Calculated properties

| Formula | System | Functional | Remark | Apparent barrier (transition state vs. separated reactants) [eV] | Activation energy from the adsorbed state [eV] | ΔE_TS, inhibited minus uninhibited surface, each at its best site [eV] |
|---|---|---|---|---|---|---|
| clean Ru(0001) surface | reaction Hf(NMe2)4 → Hf(NMe2)3* + NMe2* (Hf(NMe2)4 = tetrakis(dimethylamido)hafnium) at a full inhibitor layer of butanoic acid (bound by nPrCOOH → C4H7O2* + ½ H2; 6.3 per nm²), less one molecule per cell,, in-plane cell area 1.57 nm² | r²SCAN+rVV10 | not checked against measurements; from a constrained structure, not a true saddle | 3.89 | 4.50 | 7.09 |